First-principles data

Compound, Space group, System, Theory, Shear modulus [GPa], Modulus of elasticity [GPa]
hexagonal Ge2 Ni3 Si1, "P6_3/mmc, hexagonal", -, r2SCAN, 53, 145
TaWB3, Cmcm, -, PBE, 204, 504
tetragonal tantalum pentafluoride, "I4/mmm, tetragonal", -, r2SCAN+rVV10, 18, 45
hexagonal Gd1 Ir4 Ni1, "P6_3/mmc, hexagonal", -, r2SCAN, 101, 265
tetragonal Pd4 Sn2 Tm1 Zr1, "P4/mmm, tetragonal", -, PBE, 23, 64
Na2ZnGeO4, I-4, -, r2SCAN+rVV10, 25, 67
HfCu4Ga3, P4/mmm, -, r2SCAN, 38, 104
tetragonal Lu1 Ru2 Si2, "I4/mmm, tetragonal", -, r2SCAN, 84.2, 217
antiperovskite Y3TlC, "Pm-3m, cubic", -, r2SCAN, 70.6, 165
NaLiAu2Ge2, Imm2, -, r2SCAN, 21, 57
hexagonal Mo6 S3 Te3 Tl2, "P-62m, hexagonal", spin polarization neglected, r2SCAN, 21, 53
hexagonal B1 Ce1 Ni4, "P6/mmm, hexagonal", -, PBE, 72, 188
PrNi2, Fd-3m, -, PBE, 35.6, 96
tetragonal thallium gallium telluride, "I4/mcm, tetragonal", -, r2SCAN, 14.3, 36
orthorhombic Ni1 P1 V1, "Pnma, orthorhombic", -, r2SCAN, 104, 270
tetragonal B4 Os2 Pr1 Re2, "P-4, tetragonal", -, PBE, 97, 258